crystal	system	method	remark	θ$_{tilt}$ of the chains (vs surface normal) [°]
(-111) face of bare monoclinic ZrO$_2$	ordered monolayer of the carboxylic acid C12H24O3 (R-COOH → RCOO* + H*, R = 11-hydroxyundecyl, H* on a surface anion), areal density 2.25 nm⁻², 1-molecule supercell	rev-vdW-DF2	this kind of calculation missed its lab check; such tilts were far too large	66